{"formula": "In₂Ga₃Sb₃As₂(100) surface", "sg": "Imm2, No. 44", "xc": "r2SCAN+rVV10", "surface energy [J/m2]": 0.7}
{"formula": "Zn₂BeS₃(101) surface", "sg": "Cc, No. 9", "xc": "r2SCAN+rVV10", "surface energy [J/m2]": 0.7}
{"formula": "cubic Laves phase NaAu₂(331) surface", "xc": "r2SCAN", "surface energy [J/m2]": 0.8}
{"formula": "Wadsley–Roth Nb₉O₂₁(PO₄)", "sg": "I4̄, No. 82", "case": "(101) surface plane", "xc": "r2SCAN", "surface energy [J/m2]": 0.9}
{"formula": "Cs2NiTe2", "sg": "Cmmm", "case": "(131) surface, no spin", "xc": "r2SCAN+rVV10", "surface energy [J/m2]": 0.4}
{"formula": "TiTa₅C₂N(131̄) surface", "sg": "Cm, No. 8", "xc": "r2SCAN", "surface energy [J/m2]": 2.5}
{"formula": "WONH(112̄0) surface", "sg": "P3m1, No. 156", "xc": "r2SCAN+rVV10", "surface energy [J/m2]": 3.0}
{"formula": "Ni(BF₄)F(101) surface", "sg": "I4̄, No. 82", "xc": "r2SCAN+U", "surface energy [J/m2]": 0.3}
{"formula": "ScAl₇O₁₂(011̄8) surface", "sg": "R3̄, No. 148", "xc": "r2SCAN", "surface energy [J/m2]": 1.7}
{"formula": "GdY₁₆ScGa₆O₃₆(010) surface", "sg": "Cm, No. 8", "xc": "r2SCAN", "surface energy [J/m2]": 2.1}
{"formula": "Li2MnHfO4", "sg": "P4122", "case": "(001) surface", "xc": "r2SCAN+U", "surface energy [J/m2]": 0.9}
{"formula": "GaAl₃Te₆(100) surface", "sg": "P1, No. 1", "xc": "r2SCAN+rVV10", "remark": "may be polar", "surface energy [J/m2]": 0.5}
{"formula": "Sr₂TaN₃(111) surface", "sg": "Cmcm, No. 63", "xc": "r2SCAN", "surface energy [J/m2]": 1.1}
{"formula": "Sm₃NiAl₃Si₂(112̄0) surface", "sg": "P6̄2m, No. 189", "case": "without spin polarization", "xc": "r2SCAN", "surface energy [J/m2]": 1.3}
{"formula": "V₃Te₃I(011̄3) surface", "sg": "P3m1, No. 156", "xc": "r2SCAN+D4", "remark": "may be polar", "surface energy [J/m2]": 0.6}
{"formula": "AcSn₃(101̄1) surface", "sg": "P6₃/mmc, No. 194", "xc": "r2SCAN", "surface energy [J/m2]": 0.5}
{"formula": "TaSi₂P₂SeS(201) surface", "sg": "Pnma, No. 62", "xc": "r2SCAN", "remark": "may be polar", "surface energy [J/m2]": 1.1}
{"formula": "BaCuGa(211) surface", "sg": "Pnma, No. 62", "xc": "r2SCAN", "surface energy [J/m2]": 0.6}
{"formula": "BeV₂O₄(110) surface", "sg": "P2₁/c, No. 14", "xc": "r2SCAN+U", "surface energy [J/m2]": 1.6}
{"formula": "CaSnO3", "sg": "R-3", "case": "(10-17) surface", "xc": "r2SCAN", "surface energy [J/m2]": 1.1}
{"formula": "Ca₃Mg₅F₁₆(511) surface", "sg": "P2₁/c, No. 14", "xc": "r2SCAN+rVV10", "surface energy [J/m2]": 0.8}
{"formula": "Pt5Cu", "sg": "I4/mmm", "case": "(116) surface", "xc": "r2SCAN", "surface energy [J/m2]": 1.7}
{"formula": "Ga₃Zr₈Si₅Te₈(001) surface", "sg": "P4̄m2, No. 115", "xc": "r2SCAN", "surface energy [J/m2]": 0.1}
{"formula": "Y₂AlC(101̄0) surface", "sg": "P6₃/mmc, No. 194", "xc": "r2SCAN", "surface energy [J/m2]": 0.7}
{"formula": "Ba₅Ge₃(113) surface", "sg": "P4/ncc, No. 130", "xc": "PBEsol", "remark": "perhaps lowered by a distortion", "surface energy [J/m2]": 0.5}
{"formula": "CsYSe₂(101̄7) surface", "sg": "R3̄m, No. 166", "xc": "r2SCAN+rVV10", "surface energy [J/m2]": 0.5}
{"formula": "LiNi₂Sn₂(0001) surface", "sg": "P3̄m1, No. 164", "case": "without spin polarization", "xc": "r2SCAN", "surface energy [J/m2]": 1.1}
{"formula": "Mg₂MnNi₂Cu(021) surface", "sg": "Cmcm, No. 63", "xc": "r2SCAN", "surface energy [J/m2]": 1.6}
{"formula": "Ni₃Ga₄(011̄5) surface", "sg": "R3̄m, No. 166", "case": "without spin polarization", "xc": "r2SCAN", "surface energy [J/m2]": 1.2}
{"formula": "orthorhombic ZnSiN₂(110) surface", "sg": "Pna2₁, No. 33", "xc": "r2SCAN+rVV10", "surface energy [J/m2]": 2.3}
{"formula": "Gd₃HfO₅N(110) surface", "sg": "Cmc2₁, No. 36", "xc": "r2SCAN", "surface energy [J/m2]": 1.1}
{"formula": "La₂YB₃O₉(010) surface", "sg": "C2/c, No. 15", "xc": "r2SCAN", "surface energy [J/m2]": 0.8}